DFT results

According to r2SCAN+rVV10, the reaction Sr* + TMEDA(g) → Sr(TMEDA)* (TMEDA = tetramethylethylenediamine) at a top Sr atom (originally bonded to 7 F) on (111) surface of SrF2 (surface unit cell of 1.29 nm²) (remark: not checked against measurements) has a reaction energy of the ligand's uptake of -0.98 eV.